LaAlO3 (C2/m) | DFT-PBEsol | average ε_∞ 3.756 | orientationally averaged refractive index in the long-wavelength limit 1.938 [expt.: LaAlO3 (phase not stated): electronic permittivity 4, refractive index 4.98 (at 299792 nm, at 1 THz)]
PdPtGeSi (Pmn21) | MACE-MPA-0 (machine-learned potential) | bulk modulus 143 GPa
ZrSnSe4 (C2/m), isolated sheet, layer number N = 1 | DFT (LDA) | work function φ 6.0 eV
beta-Ag2Te, Pb at the Ag position (8-fold site), 12.5% Pb substitution | DFT (r2SCAN) | cell parameter a 8.014 Å | cell parameter along the b axis 4.519 Å | lattice parameter c 9.374 Å | average distance from the dopant site to its 8 nearest neighbors 3.234 Å | lattice volume change on a per-atom basis 6.966 %
SnC (P3m1), (11-20) surface plane, 7.1 Å thick layer | DFT-PBEsol | work function φ 4.3 eV
ordered W0.5Mo0.5Se2, isolated sheet | PW91 | IP 5.2 eV
Ag6SnSb (Pmm2), neutral Ag vacancy (site 4 of 4), 32-atom cell, from the pure elements | PET-MAD-S 1.6 (machine-learned potential) | ΔE_f 0.4 eV
ZnSiCS (R3m), (11-20) surface, 9.9 Å film | DFT (LDA) | calculated VBM–CBM gap 1.0 eV
In2GaP3 (Imm2), Zn at the In position, substituted fraction x = 1/10 | DFT (r2SCAN) | cell parameter a 4.022 Å | cell parameter along the b axis 12.13 Å | lattice parameter c 5.750 Å | average distance from the dopant site to its 4 nearest neighbors 2.386 Å | lattice volume change on a per-atom basis -1.821 %
ordered Al0.25In0.75N (P-43m) | PET-OMat-S (machine-learned potential) | volume per atom 15 A^3/atom
ordered Al0.75Ga0.25As (P-43m) | DFT-PBE | crystallographic density D_x 3.961 g/cc | mean nearest-neighbour (NN) spacing 2.482 Å | cell parameter a 5.737 Å | Al–neighbour distance averaged over the 4 closest atoms 2.481 Å | Ga–neighbour distance averaged over the 4 closest atoms 2.493 Å
MoTe4Br, neutral Mo vacancy in a sheet, 36-atom cell, from the pure elements | DFT-PBEsol | ΔE_f 2.4 eV
Bi2Sb2S3Te3, isolated sheet | optB88-vdW (remark: doubtful) | IP 6.3 eV
Si3GeSn2 (Imm2), neutral Sn vacancy (next to 2 Si and 2 Sn), 30-atom cell, from the pure elements | r²SCAN+rVV10 (remark: doubtful: it includes the strain energy of another functional's geometry) | ΔE_f 1.5 eV
perovskite RbMnF3 (Pm-3m) | hybrid DFT (HSE06) (remark: not the ground state) | calculated VBM–CBM gap 4.2 eV
BaSrTiNbO6 (Pmmm) | DFT-PBEsol | formation energy -3.3 eV per atom